According to RPBE//rev-vdW-DF2, RuO3/Ru(0001) (remark: the same calculation in rev-vdW-DF2 missed its lab check on binding energies) has a G_ads (harmonic), 10 Pa, 200 °C of -2.12 eV, a G_ads (harmonic), 10 Pa, 300 °C of -1.84 eV and a G_ads (harmonic), 10 Pa, 400 °C of -1.55 eV.
At the DFT-PBEsol level, Sn substituting for Al at the (211) twin boundary in θ-CuAl2 (one solute atom per 0.74 nm²) (remark: not checked against measurements) shows an impurity segregation energy at the most favourable site with respect to a substitutional lattice site in bulk CuAl2 (negative = exothermic) of -0.10 eV.
According to DFT-r2SCAN, a V_As center in zinc-blende gallium monoarsenide (total spin moment of 1 μB in the 0 charge state and 0 μB in the -1 charge state) (remark: one charge is never the lowest (negative U); one vibration describes it poorly; such values missed their lab check) has an effective phonon energy at charge 0, 0/-1 configuration coordinate of 9 meV, a Huang-Rhys parameter for charge state -1, from the relaxed geometry of charge state 0 of 46 and an effective phonon energy at charge -1, 0/-1 configuration coordinate of 14 meV.
According to DFT-r2SCAN, a Ga atom (bonded to 5 O at 1.89 to 1.99 Å) in amorphous InGaZnO4 cooled from the melt at 3 K/ps (undefected host, quenched structure no. 4) (remark: such values missed their lab check; a learned potential made the glass) has a ⁷¹Ga C_Q of 14.9 MHz and an asymmetry parameter η of the electric field gradient tensor of 0.88.
At the a collision-limit estimate on CCSD(T)//PBE0-D3(BJ) level, the gas-phase reaction InH3(C2H4) → InH3 + C2H4 (remark: not checked against measurements) shows a common logarithm of an upper bound on the high-pressure-limit rate constant in s⁻¹ at 200 °C of 12.2, a common logarithm of an upper bound on the high-pressure-limit rate constant in s⁻¹ at 300 °C of 12.7 and a common logarithm of an upper bound on the high-pressure-limit rate constant in s⁻¹ at 400 °C of 13.1.
At the DLPNO-CCSD(T)/CBS//B3LYP-D4 plus ωB97M-V/SMD solvation level, the reaction of HF with GeH3–SnH3 (model compound for GeSn) that cleaves the Ge–Sn linkage in aqueous solution (direct reaction in 1 M etchant without forming an adduct, 3 extra explicit solvent waters) (remark: this method missed its lab check) shows a Gibbs free energy of association of the separated reactants into the reactant complex at 25 °C of 31.9 kJ/mol, a Gibbs energy of the first transition state relative to the separated reactants (Ge-F forms, Ge-Sn breaks and 2 H transfers, 25 °C) of 153.6 kJ/mol, an intermediate free energy referenced to the free reactants (bond broken, entering group bonded to the centre, 25 °C) of 154.4 kJ/mol, a Gibbs free energy of TS2 (2 H transfers) relative to the separated reactants at 25 °C of 158.9 kJ/mol and a free energy of the product complex with respect to the isolated reactants at 25 °C of 54.8 kJ/mol.
According to PBEsol on HSE06 geometries, the H_i–O_i pair in ordered Hf0.5Zr0.5O2 (space group Pc) (polar orthorhombic phase, Hf and Zr in alternate (001) planes, charge 0, spin 1/2, about C1 symmetry, nucleus: Zr with 8 O at 2.08 to 2.25 Å, 2.23 Å from the atom with the most spin) (remark: this charge is never the stable one; the isotropic part lacks core polarization) has a ⁹¹Zr dipolar hyperfine term T (A∥ = a_iso + 2T) of 0.66 MHz.
At the r²SCAN+rVV10 level, a single Hf adatom on the Cu(100) surface (remark: this method missed its lab check on metal adatoms) shows an adsorption energy referenced to the isolated gas-phase atom (negative if bound) of -4.760 eV.
According to DFT-PBEsol, wurtzite Al0.75Sc0.25N doped with 16.7% Y on the cation sites (ε = -1% (biaxial), (0001) film, Al28Sc12Y8N48 SQS supercell, collective wurtzite-to-wurtzite inversion via the layered-hexagonal geometry) (remark: not checked against measurements) has a switching barrier E_b of 246.5 meV per formula unit and an end-point energy difference of the switching path (final minus initial) at fixed dopant arrangement of -2.4 meV per formula unit.
According to HSE06+D3(BJ)//r²SCAN+rVV10, Cu_4 on α-cristobalite SiO2(101) with 4.9 F/nm² (unreacted with the surface) (remark: the same calculation in r2SCAN+rVV10 missed its lab check) has an energy of the heaped or upright form less the flat-lying form of -0.06 eV.
According to PBE0-D3(BJ), gaseous BH3 has a permanent electric dipole moment of 0.00 D, a HOMO energy (E_HOMO) of -9.92 eV, a computed HOMO-LUMO gap of 7.95 eV, a zero-point energy of 68.7 kJ/mol and a standard entropy S° at 298 K of 188 J/(mol K).
According to r²SCAN+rVV10, H2O adsorbed on a full inhibitor layer of aniline (bound by aniline → C6H6N* + ½ H2; 4.5 per nm²) on clean TiN(100) surface (lateral cell area: 1.78 nm²) (remark: this method missed its lab check on layers' densities and losses) has a non-dissociative adsorption energy (negative if bound) of -1.31 eV.
According to ωB97X-D3(BJ), gaseous ReOF4⁺ (singlet, cation of: tetrafluorooxorhenium) has a zero point energy (ZPE) of 0.389 eV, a smallest harmonic wavenumber of 102 cm-1 and a harmonic wavenumber of the highest-frequency mode of 1198 cm-1.
According to DFT-r2SCAN, S substituting for Al at the coincidence interface of Al3Sc(111) with N-terminated WC-type TaN(0001) (one solute atom per 0.87 nm², matched at 1:4 surface cells, rotated by 0°, TaN strained by -1.6% and -1.6%) (remark: not checked against measurements; an idealized interface, with no sites tried inside the TaN; the fracture surfaces are metastable; the conductor would break within itself first) has a surface segregation energy from a substitutional site in bulk Al3Sc to the TaN fracture surface (negative if favorable) of -0.53 eV.
According to DD-r²SCAN, the Si_Zn–V_Zn pair in zincite (zinc monoxide) (lowest-energy configuration for each charge state) (remark: not checked against measurements) has a lowest eigenvalue of the elastic dipole tensor in charge state +1, with the Fermi level at the VBM (positive for lattice expansion) of -1.7 eV, an intermediate principal component of the defect elastic dipole in charge state +1, Fermi energy at the valence-band maximum, positive for a defect that expands the host of -1.0 eV and a most positive principal value of the elastic dipole tensor for charge state +1, Fermi level pinned at the VBM (positive for an expansive defect) of 2.8 eV.
According to harmonic transition-state theory on optB88-vdW//rev-vdW-DF2, the reaction MoCp2Cl* + Al(CH3)3Cl* → Mo(CH3)Cp2Cl* + Al(CH3)2Cl* on Mo(110) (remark: the same calculation in rev-vdW-DF2 missed its lab check on barriers; a pose with a barely broken bond is lower; close to its periodic image, so may depend on the cell's size; the barrier may be far too high, as the path may not begin at the reactant's lowest pose; only an estimate, as no saddle converged) has a log10 of the forward rate constant in s⁻¹ at 200 °C, per site at unit coverages of -11.0, a log10 of the forward rate constant in s⁻¹ at 300 °C, per site at unit coverages of -7.1 and a log10 of the forward rate constant in s⁻¹ at 400 °C, per site at unit coverages of -4.4.